Computed values

| formula | symmetry | system | functional | remark | result |
|---|---|---|---|---|---|
| M'-type yttrium tantalate | - | substitutional nitrogen on the oxygen site (N_O), site 4g at 0.27 0.44 0.99 | r²SCAN with HSE06 band edges | further charges may be stable | number of unpaired electrons in the +3 charge state 0.00; number of unpaired electrons in the +2 charge state 1; number of unpaired electrons in the +1 charge state 0.00; number of unpaired electrons in the 0 charge state 1; number of unpaired electrons in the -1 charge state 0.00 |
| Mg3HgO4 | Cmmm | substitutional lithium on the mercury site (Li_Hg) | r²SCAN with HSE06 band edges | further charges may be stable; Its formation energy is below zero at every Fermi level, so either the crystal takes up this defect in bulk, or a competing phase that would limit it isn't listed | number of unpaired electrons in the 0 charge state 1; number of unpaired electrons in the -1 charge state 0.00 |
| SrGaTaO5 | C2/c | Ti on Ta's site | r²SCAN with HSE06 band edges | - | number of unpaired electrons in the +2 charge state 1; number of unpaired electrons in the +1 charge state 0.00; number of unpaired electrons in the -1 charge state 0.00; number of unpaired electrons in the -2 charge state 1 |
| Mg2GaPN4 | Pmn21 | gallium antisite on the nitrogen site (Ga_N), site 4b at 0.22 0.81 0.09 | r²SCAN with HSE06 band edges | further charges may be stable | number of unpaired electrons in the +4 charge state 0.00; number of unpaired electrons in the +3 charge state 1; number of unpaired electrons in the +2 charge state 0.00; number of unpaired electrons in the +1 charge state 1; number of unpaired electrons in the 0 charge state 0.00; number of unpaired electrons in the -1 charge state 1 |
| δ-uranium(VI) oxide | - | missing uranium atom (v_U) | r²SCAN with HSE06 band edges | The perfect crystal gains by a distortion that a defect or a carrier set off in another calculation, so it is probably unstable at 0 K, and these numbers are for the undistorted form | number of unpaired electrons in the +1 charge state 1; number of unpaired electrons in the 0 charge state 0.00; number of unpaired electrons in the -2 charge state 2; number of unpaired electrons in the -6 charge state 0.00 |
| K3Cd2SbO6 | C2/m | substitutional manganese on the antimony site (Mn_Sb) | r²SCAN with HSE06 band edges | - | number of unpaired electrons in the -1 charge state 3 |
| orthorhombic La2TiO5 | - | substitutional magnesium on the lanthanum site (Mg_La), site 4c at 0.1 0.25 0.22 | r²SCAN with HSE06 band edges | further charges may be stable | number of unpaired electrons in the +2 charge state 1; number of unpaired electrons in the 0 charge state 1; number of unpaired electrons in the -1 charge state 0.00 |
| orthorhombic calcium titanium oxide | - | calcium antisite on the titanium site (Ca_Ti) | r²SCAN with HSE06 band edges | further charges may be stable; By its imaginary polar vibration the perfect crystal would distort at 0 K, and these numbers are for the undistorted form | number of unpaired electrons in the 0 charge state 0.00; number of unpaired electrons in the -1 charge state 1; number of unpaired electrons in the -2 charge state 0.00 |
| arsenopyrite-type RuSbS | - | substitutional arsenic on the sulfur site (As_S) | r²SCAN with HSE06 band edges | - | number of unpaired electrons in the 0 charge state 1; number of unpaired electrons in the -1 charge state 0.00 |
| SrSi7P10 | P1 | substitutional arsenic on the silicon site (As_Si), site 1a at 0.42 0.3 0.74 | r²SCAN with HSE06 band edges | - | number of unpaired electrons in the +1 charge state 0.00; number of unpaired electrons in the 0 charge state 1 |
| Ag2GaAlTe4 | I-4 | substitutional vanadium on the gallium site | r²SCAN+rVV10 with HSE06 band edges | - | number of unpaired electrons in the +1 charge state 1; number of unpaired electrons in the 0 charge state 2; number of unpaired electrons in the -1 charge state 3 |
| Cu2CdGeSe2S2 | C2 | missing germanium atom (v_Ge) | r²SCAN with HSE06 band edges | - | number of unpaired electrons in the +2 charge state 0.00; number of unpaired electrons in the +1 charge state 1; number of unpaired electrons in the 0 charge state 0.00; number of unpaired electrons in the -1 charge state 1; number of unpaired electrons in the -2 charge state 0.00; number of unpaired electrons in the -3 charge state 1 |
| Tl3BSe3 | P21/m | boron antisite on the selenium site (B_Se), site 4f at 0.25 0.58 0.17 | r²SCAN+rVV10 with HSE06 band edges | From another starting structure this defect rearranged the whole cell, so a lower form exists, its energies are upper limits, and its levels may be wrong | number of unpaired electrons in the +1 charge state 0.00; number of unpaired electrons in the 0 charge state 1; number of unpaired electrons in the -1 charge state 0.00 |
| AgAl3As2Se2 | P-4m2 | Eu on Ag's site | r²SCAN with HSE06 band edges | further charges may be stable | number of unpaired electrons in the +1 charge state 7 |
| Al2SiTe | I-42d | Ti on Al's site | r²SCAN+rVV10 with HSE06 band edges | - | number of unpaired electrons in the +1 charge state 0.00; number of unpaired electrons in the 0 charge state 1; number of unpaired electrons in the -1 charge state 2 |
| MgZrN2 | I41/amd | N vacancy | r²SCAN with HSE06 band edges | further charges may be stable | number of unpaired electrons in the +3 charge state 0.00; number of unpaired electrons in the +2 charge state 1; number of unpaired electrons in the +1 charge state 0.00 |
| α-quartz silicon dioxide | - | copper interstitial (Cu_i) | r²SCAN with HSE06 band edges | - | number of unpaired electrons in the +2 charge state 1; number of unpaired electrons in the +1 charge state 0.00; number of unpaired electrons in the -1 charge state 0.00 |
| Ba3Sn2P4 | P21/c | substitutional silicon on the phosphorus site (Si_P), site 4e at 0.47 0.07 0.28 | r²SCAN+rVV10 with HSE06 band edges | further charges may be stable | number of unpaired electrons in the 0 charge state 1; number of unpaired electrons in the -1 charge state 0.00 |
| K5Na3Mo4O16 | P1 | potassium antisite on the sodium site (K_Na), site 1a at 0.34 0.67 0.68 | r²SCAN with HSE06 band edges | - | number of unpaired electrons in the +1 charge state 1; number of unpaired electrons in the 0 charge state 0.00 |
| Li7NbO6 | R3 | substitutional chlorine on the oxygen site (Cl_O), site 9b at 0.05 0.35 0.93 | r²SCAN with HSE06 band edges | The perfect crystal gains by a distortion that a defect or a carrier set off in another calculation, so it is probably unstable at 0 K, and these numbers are for the undistorted form | number of unpaired electrons in the +1 charge state 0.00; number of unpaired electrons in the 0 charge state 1 |
| CuNbS3 | Pnma | substitutional vanadium on the niobium site | r²SCAN with HSE06 band edges | - | number of unpaired electrons in the 0 charge state 0.00; number of unpaired electrons in the -1 charge state 1 |
| BaSr2MgSi2O8 | P-3m1 | missing magnesium atom (v_Mg) | r²SCAN with HSE06 band edges | - | number of unpaired electrons in the -1 charge state 1; number of unpaired electrons in the -2 charge state 0.00 |
| BaMgO2 | P4/nmm | substitutional potassium on the barium site (K_Ba) | r²SCAN with HSE06 band edges | further charges may be stable | number of unpaired electrons in the 0 charge state 1; number of unpaired electrons in the -1 charge state 0.00 |
| Ag2ZnSiS4 | Pmn21 | missing zinc atom (v_Zn) | r²SCAN with HSE06 band edges | - | number of unpaired electrons in the 0 charge state 0.00; number of unpaired electrons in the -1 charge state 1; number of unpaired electrons in the -2 charge state 0.00 |
| pyrite-type SnO2 | Pa-3 | interstitial Sn | r²SCAN with HSE06 band edges | - | number of unpaired electrons in the +4 charge state 0.00; number of unpaired electrons in the +3 charge state 1; number of unpaired electrons in the +2 charge state 0.00 |
| Ti3Sn7O20 | Cmmm | substitutional fluorine on the oxygen site (F_O), site 8o at 0.2 0 0.3 | r²SCAN with HSE06 band edges | further charges may be stable | number of unpaired electrons in the +1 charge state 0.00; number of unpaired electrons in the 0 charge state 1 |
| BaY4Si5O17 | P21/m | substitutional aluminum on the silicon site (Al_Si), site 2e at 0.06 0.25 0.78 | r²SCAN with HSE06 band edges | further charges may be stable | number of unpaired electrons in the 0 charge state 1; number of unpaired electrons in the -1 charge state 0.00 |
| aluminium vanadate | C2/m | substitutional chlorine on the oxygen site (Cl_O), site 4i at 0.14 0 0.01 | r²SCAN with HSE06 band edges | further charges may be stable | number of unpaired electrons in the +1 charge state 0.00; number of unpaired electrons in the 0 charge state 1 |
| magnesium sulphate | Pnma | substitutional fluorine on the oxygen site (F_O), site 4c at 0.12 0.25 0.77 | r²SCAN with HSE06 band edges | - | number of unpaired electrons in the +1 charge state 0.00; number of unpaired electrons in the 0 charge state 1; number of unpaired electrons in the -1 charge state 0.00 |
| GaAl3P4 | P-43m | substitutional vanadium on the gallium site | r²SCAN with HSE06 band edges | - | number of unpaired electrons in the +1 charge state 1; number of unpaired electrons in the 0 charge state 2; number of unpaired electrons in the -1 charge state 3 |
| HgCd3Cl8 | R-3m | substitutional manganese on the cadmium site (Mn_Cd) | r²SCAN+rVV10 with HSE06 band edges | Its formation energy is below zero at every Fermi level, so either the crystal takes up this defect in bulk, or a competing phase that would limit it isn't listed | number of unpaired electrons in the +2 charge state 3; number of unpaired electrons in the +1 charge state 4; number of unpaired electrons in the 0 charge state 5; number of unpaired electrons in the -2 charge state 5 |
| K3BAs2 | C2/c | missing potassium atom (v_K), site 4e at 0 0.15 0.25 | r²SCAN+rVV10 with HSE06 band edges | further charges may be stable | number of unpaired electrons in the 0 charge state 1; number of unpaired electrons in the -1 charge state 0.00 |